Calculated properties

We ran ωB97X-D3(BJ) on the reactant complex of the gas-phase protolysis MoCp2Cl2 + N2H4 → Mo(NH2NH)CpCl2 + CpH (singlet) and found that its Mo–C distance (bond broken in the reaction) is 2.25 angstrom, its bond order (Mayer) of the Mo–C bond broken on going from reactants to products is 2.58, its H–N distance (bond broken in the reaction) is 1.02 angstrom, its bond order (Mayer) of the H–N bond broken on going from reactants to products is 0.96, its Mo–N separation for the bond created by the reaction is 4.11 angstrom and its molybdenum-nitrogen bond order from Mayer analysis for the bond that the reaction forms is 0.00.
We ran HSE06 on r2SCAN geometries on the recoil ejection of H from the surface of initially clean Ge(100)-p(2×2) (asymmetric dimers) with 1.6 HF/nm² added (H coordinated to 1 Ge of the surface, topmost atom 0.15 Å higher, H kicked straight out along the normal, lateral cell area 1.28 nm², 0 K) (remark: the same calculation in r2SCAN missed its lab check on differences between elements' cohesive energies) and found that its unrelaxed removal energy of neutral H (all atoms fixed) is 3.12 eV.
When an In atom (bonded to 6 O at 2.13 to 2.33 Å) (the higher in coupling of 2 such) in amorphous In-Ga oxide (In:Ga = 3:1) (defect-free, quenched sample 6) is calculated with r2SCAN with semicore states (remark: such values missed their lab check, which had only other elements; a learned potential made the glass), the ¹¹⁵In C_Q is -111 MHz.
When one Cl atom on free-standing monolayer h-BN with a six-atom hole (one ring) whose 6 rim atoms each carry one H is calculated with transition-state theory on RPBE-D3(0) on r2SCAN+rVV10 geometries (remark: not checked against measurements; rough, by a factor of ten or more; no tunnelling), the log_10[k(25 °C)/s⁻¹] for crossing the sheet-penetration barrier from the site where it lands is 0.6 and the log_10[k(400 °C)/s⁻¹] for crossing the sheet-penetration barrier from the site where it lands is 7.4.
When the reaction MoO2F2* → MoO2F* + F* on Mo(110) precovered with 10.7 NH per nm² (1.12 nm² cell) is calculated with harmonic transition-state theory on RPBE//rev-vdW-DF2 (remark: the layer rearranges into a higher form than its reference, and a lower one may exist; the barrier may be too high, as the path starts above the reactants' lowest state; may be too fast, as any rise to the separated fragments isn't counted), the lg(k$_{fwd}$/s⁻¹) at 200 °C is 3.8, the lg(k$_{fwd}$/s⁻¹) at 300 °C is 5.4 and the lg(k$_{fwd}$/s⁻¹) at 400 °C is 6.5.
When the elementary step cyclo[CH(SiI)CHCHCHCH]_ads → cyclo[CH(Si)CHCHCHCH]_ads + I_ads at the Si-terminated Mo$_{5}$Si$_{3}$(110) surface is calculated with harmonic transition-state theory on optB88-vdW//rev-vdW-DF2 (remark: the same calculation in rev-vdW-DF2 missed its lab check on barriers; a bond is so stretched that an adsorbate may be little more than its pieces; the barrier may be far too high, as the path may not begin at the reactant's lowest pose), the lg(k$_{fwd}$/s⁻¹) at 200 °C is 8.0, the lg(k$_{fwd}$/s⁻¹) at 300 °C is 8.9 and the lg(k$_{fwd}$/s⁻¹) at 400 °C is 9.5.
We ran TASK on r2SCAN geometries on R3m InGaZnO$_{4}$ with 11.1% of the Ga atoms replaced by P (1.4×10²¹ cm⁻³) (ordered uncharged dopants of point symmetry m, crystal with separate gallium and zinc layers, r2SCAN-optimized lattice of the undoped material, spin-orbit effects ignored) (remark: not checked against measurements; another form is close in energy, and other methods may prefer it) and found that its Fermi velocity relative to that of the undoped band, corrected for supercell zone folding is 1, its fraction of spectral weight remaining in the unfolded band at the Fermi surface (FS) is 94 %, its site-projected band weight on P (Fermi surface) is 1.9 % and its Fermi-surface band character from the original atom on the dopant site, before substitution is 2.2 %.
We ran HSE06 (relaxed in HSE06) on self-trapped holes (a peroxide at charge +2) in amorphous InGaZnO4 (cooled at 3 K/ps) (on atoms within a few Å of an O site at the top of the valence band, originally bonded to Ga at 1.86 Å, Zn at 2.01 Å, Ga at 2.08 Å, Zn at 2.16 Å) (remark: a learned potential made the glass; not checked against measurements, and a related check on crystals missed; one site in one model; includes a lasting rearrangement of the glass) and found that its effective correlation energy U is -0.69 eV.
When the Si(SiH$_{3}$)$_{3}$-H + HOCl reaction (aqueous Si-H oxidation, cluster model of Si) (extra explicit H2O: 3, etchant: 1 mol/L, mechanism: one-step oxidation) is calculated with DLPNO-CCSD(T)/CBS//B3LYP-D4 plus ωB97M-V/SMD solvation (remark: this method missed its lab check; another saddle is lower in this method; only the oxidant's O transfer was searched, and its Cl transfer may be much faster), the log10(k$_{Eyring}$/s⁻¹) per bond at 25 °C with 1 mol/L etchant is -11.3.
We ran r2SCAN+rVV10 on a 3-atom Zn cluster on bare rutile TiO2(110) (unreacted with the surface) (remark: this method missed its lab check; depends on the slab's thickness; the flat form isn't level) and found that its heaped or upright form energy, taken relative to the flat-lying form is 1.55 eV.
When substitutionally Cl-doped w-CdS (P6₃mc), Cl_S at 2.78% site fraction of the S sublattice, 5.5×10²⁰ cm⁻³ (neutral dopant repeated periodically, cell clamped at the dopant-free r2SCAN+rVV10 lattice, SO coupling ignored) is calculated with r2SCAN (remark: not checked against measurements), the electron–dopant scattering potential (rms matrix element × cell volume) for states 0.47 Å⁻¹ apart and 0.85 eV from the band edge is 59 eV Å³.
We ran ωB97M-V/C-PCM//B3LYP-D4 on hydrolysis of the Si–Ge bond in the SiGe cluster model SiH$_{2}$(GeH$_{3}$)-GeH$_{3}$ by H2O in aqueous solution (1 further explicit water, in pure water, an alternative to the lowest path found, direct path with no adduct) (remark: this method missed its lab check; ωB97M-V's barriers for Ge and SiGe are far above those from measured etch rates) and found that its maximum Gibbs energy rise from the reactants or any minimum to a later transition state at 25 °C is 152.2 kJ mol⁻¹.